TlRbCsBr3 (P21/m)
functional: r2SCAN+rVV10
V/N: 40.9 Å³/atom